| compound | symmetry | case | functional | result |
|---|---|---|---|---|
| TlF (thallium(I) fluoride) | Pmmn | (0 1 0) surface plane, film thickness 4.4 Å | DFT-PBEsol | E_vac − E_CBM 2.44 eV |
| La3Ga3Al | P-1 | neutral Al vacancy, 28-atom cell | DFT-HSE06 | density of electronic states g(E) within roughly 0.4 eV on either side of the Fermi level 0.572 states/eV per atom |